DFT results

AgCaSr (space group I4mm), (100) slab, 9.5 Å thick by PBEsol+D3(BJ) (remark: doubtful: it includes the strain energy of another functional's geometry) -> surface energy 0.9 J/m²